Computed values

| formula | symmetry | system | method | remark | result |
|---|---|---|---|---|---|
| Be$_{2}$CaGe$_{2}$ | #129 | - | RPBE | - | D(E) averaged from about 0.4 eV below to about 0.4 eV above E$_{F}$ 0.156 states/eV per atom |
| (11-20) ordered In$_{0.5}$Ga$_{0.5}$P$_{0.25}$As$_{0.75}$ surface | #160 | 6.1 Å thick film | LDA | - | calculated direct band gap 0.523 eV |
| CuPt-ordered GaAlAs2 | R3m | (11-20) surface, 4.1 Å film | LDA | doubtful: it includes the strain energy of another functional's geometry | surface energy γ 0.69 J m⁻² |
| lanthanum niobate (LaNbO$_{4}$) | #88 | (001) face, 5.9 Å thick film | GGA-PBE | - | EA 2.73 eV |